Compound; Space group; Case; Theory; Remark; Result; experimental value
NiPdCo3; R3m; (11-20) surface, 5.1 Å thick layer; HSE; -; theoretical band-gap energy 0.00 eV; -
Sb2S2Te; R-3m; -; r2SCAN+D4; -; volume per atom 27.0 Å3/atom; -
AlLuB2O6; R-3; Zn_Al center, 1/4 substitution; DD-PBE0; -; "theoretical maximum bandgap in the neighbourhood of the Fermi energy 7.384 eV; theoretical energy of the lowest unoccupied state relative to the highest occupied state 0.000 eV; total spin moment m_s of the cell 1 μ_B; largest local magnetic moment (spin contribution) 0.098 μ_B"; -
Ag2Cu3Sc; R3m; -; GGA-PBEsol; doubtful: the cell and its end members may not have kept one structure; mixing energy relative to ScCu5 and ScAg5 in the F-43m structure -27.24 meV/atom; -
ordered ScP0.5As0.5; R-3m; (11-20) surface, 7.5 Å thick layer; GGA-PBEsol; -; density of states within about 0.2 eV of the Fermi energy 0.232 states/eV per atom; -
V2WO6; P4_2/mnm; Mn_V center, 1/8 substitution; GGA-PBEsol; -; substitution energy 1.78 eV; -
MoPd4; R-3m; -; r²SCAN; -; theoretical band-gap energy 0.00 eV; -
Y2ScAu; Imm2; (010) surface, 12.7 Å film; r²SCAN; -; density of states within about 0.2 eV of the Fermi energy 1.316 states/eV per atom; -
NaCrSe2; P-3m1; -; r²SCAN; -; largest local magnetic moment (spin contribution) 3.086 μ_B; NaCrSe2 (R-3m): ordered moment = 2.3 μB (for Cr, neutron diffraction)
PdSrTe; P-6m2; neutral V_Sr center (site 1 of 2), 36-site supercell, all Δμ = 0 relative to the elemental phases; optB88-vdW; doubtful: it includes the strain energy of another functional's geometry; E_form 2.91 eV; -
Fe2Co5Si; Pbam; (100) surface, 12.0 Å film; GGA-PBEsol; -; surface energy per unit area 2.82 J m⁻²; -
TaYN2; P6_3/mmc; (11-20) surface, 7.9 Å thick layer; r²SCAN; -; theoretical band-gap energy 0.00 eV; -
Na2GeSe3; P2_1/c; Br_Se center (site 2 of 3), 1/24 substitution; LDA; -; theoretical energy of the lowest unoccupied state relative to the highest occupied state 0.132 eV; -
GaCuZr; Pnma; (010) surface, 8.3 Å thick layer; r2SCAN+rVV10; -; density of states within about 0.2 eV of the Fermi energy 0.806 states/eV per atom; -
SrZn2; P63/mmc; (11-20) surface, 8.7 Å film; HSEsol; -; E_vac − E_F 3.23 eV; -
1T-TiS2; -; Sb_Ti center, 1/9 substitution; HSE; doubtful: it includes the strain energy of another functional's geometry; substitution energy 4.42 eV; -
ZnIrYCa; C2; -; r²SCAN; -; density of states within about 0.4 eV of the Fermi energy 0.593 states/eV per atom; -
Nb3IrPt2; P4/mmm; -; BLYP; -; density of states within about 0.2 eV of the Fermi energy 0.684 states/eV per atom; -
SmOs2; P63/mmc; (10-10) surface, 13.7 Å film; GGA-PBEsol; -; E_vac − E_F 2.81 eV; -
TaPt2; I4/mmm; (110) surface, 9.5 Å film; r²SCAN; -; theoretical band-gap energy 0.00 eV; -
inverse perovskite PbBa3O; -; -; GGA-PBEsol; -; theoretical band-gap energy 0.00 eV; -
Sc6As5Se; C2/m; (010) surface, 17.2 Å thick layer; r2SCAN-L; -; E_vac − E_F 3.87 eV; -
Nb5Se4; I4/m; -; LDA; -; density of states within about 0.2 eV of the Fermi energy 0.574 states/eV per atom; -
Zn2CdMg2O5; C2; neutral V_Zn center, 30-atom supercell; GGA-PBEsol; -; "total spin moment m_s of the cell 2 μ_B; largest local magnetic moment (spin contribution) 0.291 μ_B"; -
YScCu; I4mm; neutral Y-on-Cu antisite, 27-atom cell; HSE; -; density of states within about 0.4 eV of the Fermi energy 0.761 states/eV per atom; -
Al5CuTi; Cm; -; GGA-PBEsol; -; theoretical band-gap energy 0.00 eV; -
SnK2RbSb3; Cm; (010) surface, 10.8 Å thick layer; HSE; doubtful: it includes the strain energy of another functional's geometry; surface energy per unit area 0.35 J m⁻²; -
Al3Ir; P6_3/mmc; -; MS2; -; density of states within about 0.4 eV of the Fermi energy 0.228 states/eV per atom; -
Zn2PtY3; P-3m1; neutral H_i center, 36-site supercell, all Δμ = 0 relative to the elemental phases; mBEEF; doubtful: it includes the strain energy of another functional's geometry; E_form -0.03 eV; -
Zn2CuY3Mg3; P-62m; (10-10) surface, 6.4 Å thick layer; HISS; -; density of states within about 0.2 eV of the Fermi energy 0.766 states/eV per atom; -
YMg2As2; P-3m1; (10-11) surface, 13.1 Å thick layer; BEEF-vdW; doubtful: it includes the strain energy of another functional's geometry; surface energy per unit area 0.64 J m⁻²; -
V2Ti5HfN4; Pm; Mo_V center (site 1 of 2), x_Mo = 25%; rev-vdW-DF2; -; density of states within about 0.4 eV of the Fermi energy 0.573 states/eV per atom; -